1. Cl diffusion along the coincidence interface of Cu(111) with O-terminated α-quartz SiO2(0001), matched at 4:1 surface cells, rotated by 0°, SiO2 strained by 2.8% and 2.8%: DFT-r2SCAN (remark: this method missed its lab check; an idealized interface) excess energy of Cl on a substitutional site over the most favorable Cl configuration there 0.16 eV, ΔE(Cl_Cu–V_Cu) vs. the lowest-energy Cl configuration there 0.00 eV, Cl interstitial(cy) energy relative to the Cl ground-state configuration there 0.39 eV
2. boundary diffusion of Cl in hcp Ru along the (11-21)[1-100] symmetric tilt boundary: DFT-r2SCAN (remark: this method missed its lab check) excess energy of Cl on a substitutional site over the most favorable Cl configuration there 0.00 eV, ΔE(Cl_Ru–V_Ru) vs. the lowest-energy Cl configuration there 0.65 eV, Cl interstitial(cy) energy relative to the Cl ground-state configuration there 2.72 eV